B20 RuGe (P2_13) was studied in r2SCAN+rVV10, where its crystal density equals 10.19 g/cm3, its ΔE vs. competing phases equals 3 meV/atom and its cohesive energy of the solid equals 5.66 eV/atom.

Within r2SCAN, Ru2Rh2Al3Sn2 (Cmmm) is found to have a crystal density of 8.65 g/cm3, a cohesive energy of the solid of 5.19 eV/atom and an electronic density of states at the Fermi level N(E_F) of 0.358 per eV per atom.

Within r2SCAN, Ti3Mo2Ga2C4 (R-3m) is found to have a crystal density of 6.57 g/cm3, a ΔE vs. competing phases of -14 meV/atom, a cohesive energy of the solid of 6.24 eV/atom and an electronic density of states at the Fermi level N(E_F) of 0.31 per eV per atom.

Within PBE, NiS (F-43m) is found to have a crystal density of 4.70 g/cm3, a ΔE vs. competing phases of 29 meV/atom, a cohesive energy of the solid of 4.26 eV/atom and an electronic density of states at the Fermi level N(E_F) of 1.04 per eV per atom. Experimentally, NiS (phase not stated) has a density of 5.6 g/cm³ and a cohesive energy of 797 kJ/mol (heats of formation).

Within r2SCAN+rVV10, half-Heusler LiAlSi is found to have a crystal density of 2.00 g/cm3, a ΔE vs. competing phases of -108 meV/atom and a cohesive energy of the solid of 3.64 eV/atom.

Within r2SCAN, LuNi4Ga2 (P4_2/mnm) is found to have a crystal density of 9.57 g/cm3, a ΔE vs. competing phases of 63 meV/atom, a cohesive energy of the solid of 4.53 eV/atom and an electronic density of states at the Fermi level N(E_F) of 0.52 per eV per atom.

AgPaTe3 (Cmcm) was studied in r2SCAN+rVV10, where its crystal density equals 8.22 g/cm3.

Within r2SCAN+rVV10, Bi2AuTe5 (R-3m) is found to have a crystal density of 8.50 g/cm3, a ΔE vs. competing phases of 80 meV/atom, a cohesive energy of the solid of 2.79 eV/atom and an electronic density of states at the Fermi level N(E_F) of 0.55 per eV per atom.

Within r2SCAN, CdTa(BF4)F6 (P2_1/c) is found to have a crystal density of 4.80 g/cm3, a ΔE vs. competing phases of -8 meV/atom and a cohesive energy of the solid of 5.01 eV/atom.

Within r2SCAN, NaNb3O3 (Pm-3m) is found to have a crystal density of 7.07 g/cm3, a ΔE vs. competing phases of 278 meV/atom, a cohesive energy of the solid of 5.89 eV/atom and an electronic density of states at the Fermi level N(E_F) of 0.56 per eV per atom.

LiPt3B (P-62m) was studied in r2SCAN, where its crystal density equals 15.24 g/cm3, its ΔE vs. competing phases equals 129 meV/atom, its cohesive energy of the solid equals 5.39 eV/atom and its electronic density of states at the Fermi level N(E_F) equals 0.32 per eV per atom.

ThSn2 (Cmcm) was studied in PBE, where its crystal density equals 9.10 g/cm3, its ΔE vs. competing phases equals -25 meV/atom, its cohesive energy of the solid equals 4.74 eV/atom and its electronic density of states at the Fermi level N(E_F) equals 0.40 per eV per atom.